Calculated properties

cubic CdRbF3, gallium dopant on a cadmium site (Ga(Cd)), on 1 of 7 sublattice sites by PET-OMat-S (machine-learned potential) → ΔE_sub -0.63 eV